rev-vdW-DF2 run on Hf2Fe2IrRhAl2 (P-4m2) finished: computed electronic band gap = 0.00 eV
PET-OMAD-S (machine-learned potential) run on Mg6Rh2Pd (P-3m1) finished: lowest zone-center optical phonon frequency (negative if imaginary) = 74.32 cm⁻¹
HSE06 run on Ba3Ru4Ga4 (I-43m), Sr-for-Ba substitution, x_Sr = 16.7% finished: computed energy gap between occupied and unoccupied states = 0.000 eV
v2-sregTM run on Ni3CuAl2 (P4/mmm), (101) slab, film thickness 8.2 Å finished: computed electronic band gap = 0.00 eV
HSE06 run on InAl6P4As3 (R3m), neutral P vacancy (site 1 of 4), calculated in a cell of 42 atoms (remark: doubtful) finished: net spin magnetic moment per cell = 0.500 μB, largest single-site spin moment (m_max) = 0.042 μB
PBEsol+SOC run on Ti2Co, slab cut parallel to the (001) plane, ~10 Å thick ({100} of the parent cubic lattice), outermost Ti replaced by Zr finished: average DOS within approximately ±0.2 eV of the Fermi level = 1.125 states/eV per atom, largest single-site spin moment (m_max) = 0.821 μB, maximum on-site orbital magnetic moment (absolute value) = 0.038 μB
PET-OMat-S (machine-learned potential) run on Fe3S (I-4) finished: V/N = 11.3 Å3/atom
PBEsol run on TiWO3 (C2/m) finished: average DOS within approximately ±0.2 eV of the Fermi level = 0.497 states/eV per atom, modulus of rigidity (Hill average) = 85.87 GPa, isotropic Young's modulus in the Voigt–Reuss–Hill (VRH) scheme = 228.3 GPa, ν_H = 0.329, isotropic aggregate V_P = 6.147 km s⁻¹, polycrystalline transverse sound velocity = 3.101 km s⁻¹
r2SCAN run on Ti3VSi8 (C2), Al-for-Si substitution (site 5 of 6), 1/24 substitution finished: ΔE_sub = -0.07 eV
HSE06 run on La5Ge2Sb (Fmmm), neutral Ge interstitial, 32-atom cell, from the pure elements (remark: doubtful: it includes the strain energy of another functional's geometry) finished: E_f = -0.31 eV
r2SCAN run on MgBi2O6 (P42/mnm), Pb substituting for Bi, 1 in 8 finished: cell length a = 4.856 angstrom, length of lattice vector c = 9.777 angstrom, mean dopant-site bond length (CN = 6) = 2.160 angstrom, change in average atomic volume = 0.697 %
r2SCAN run on NaFeGe2O6 (C2/c), (110) slab, film thickness 13.1 Å (remark: not the ground state) finished: magnetic moment = 0.50 μ_B/atom
r2SCAN run on Y2CuGa (Fm-3m) finished: E_form = -0.48 eV/atom
r2SCAN run on tribarium silicate (I4/mcm), Pt-for-Si substitution, 1/4 substitution finished: cell length a = 7.312 angstrom, length of lattice vector c = 11.66 angstrom, mean dopant-site bond length (CN = 4) = 1.927 angstrom, change in average atomic volume = 3.760 %
r2SCAN run on La8PtAs3Te4 (R-3m) finished: cell length a = 8.895 angstrom, length of lattice vector c = 22.32 angstrom
HSE06 run on In9Sn2Bi (P4/mmm), neutral Sn-on-In antisite defect (site 2 of 4), 24-atom host supercell, chemical potentials taken from the elemental phases (remark: doubtful: it includes the strain energy of another functional's geometry) finished: E_f = 0.14 eV
rVV10 run on NbMoS2Se2 (Pm), neutral S vacancy (site 1 of 4), 24-atom host supercell, chemical potentials taken from the elemental phases finished: E_f = 3.48 eV
r2SCAN run on Sc4RhGa3 (P4/mmm), (110) surface, 7.0 Å film finished: electron work function = 3.96 eV
r2SCAN run on MgLa2 (Cmcm), (001) slab, film thickness 14.3 Å finished: average nearest-neighbor distance ⟨d_NN⟩ = 3.417 angstrom, minimum nearest-neighbour distance = 3.369 angstrom
PBEsol run on V6CrOs4Ru (Imm2) finished: computed electronic band gap = 0.00 eV
r2SCAN run on Pd9Te16N2 (C2/m), near configuration finished: average DOS within approximately ±0.4 eV of the Fermi level = 0.473 states/eV per atom, pair interaction energy (negative = attractive) = -0.547 eV
HSE06 run on In6GaNAs6 (P1), neutral As-on-In antisite (site 3 of 6), 42-atom cell finished: computed energy gap between occupied and unoccupied states = 0.000 eV
LDA run on C3N2H4I (C2/m), 2D form, 2-layer slab finished: conduction band minimum below the vacuum level = 3.23 eV
evGW@r²SCAN run on 21R-silicon carbide, Sn-for-Si substitution (site 1 of 7), x_Sn = 14.3% finished: computed largest energy gap near the Fermi level = 1.474 eV, computed energy gap between occupied and unoccupied states = 1.474 eV; vs lab value: undoped SiC (21R, R3m): band gap = 2.86 eV (4.2 K, indirect, exciton gap (exciton binding energy not added))
HSE06 run on Ta2V2GeSi (P4mm), Sb-for-Ge substitution, 1/4 substitution (remark: doubtful: it includes the strain energy of another functional's geometry) finished: ΔE_sub = 1.71 eV
r2SCAN run on LaPt2Zn2 (I4/mmm), Cd-for-Zn substitution, 1/10 substitution finished: cell length a = 4.038 angstrom, length of lattice vector c = 12.05 angstrom, mean dopant-site bond length (CN = 8) = 2.807 angstrom, change in average atomic volume = 1.266 %
MACE-MPA-0 (machine-learned potential) run on FePt2 (I4/mmm), (001) slab, film thickness 5.7 Å finished: surface energy per unit area = 1.44 J m⁻²
HSE06 run on GeSi3 (Pm) finished: computed largest energy gap near the Fermi level = 0.800 eV, computed energy gap between occupied and unoccupied states = 0.800 eV
LDA run on Fe3Ir, (100) film, about 8 Å thick ({0001} on the underlying hexagonal axes) (remark: doubtful) finished: magnetic moment = 0.45 μ_B/atom
HISS+SOC run on Sc5Se4S (I4/m) finished: average DOS within approximately ±0.2 eV of the Fermi level = 0.284 states/eV per atom
HSE06 run on Cs2Sb2Al2O7 (P-3m1), (10-11) slab, film thickness 8.7 Å finished: surface energy per unit area = 0.71 J m⁻²
r2SCAN run on Sr2Ag (I4/mcm), (101) slab, film thickness 7.9 Å finished: average DOS within approximately ±0.2 eV of the Fermi level = 0.716 states/eV per atom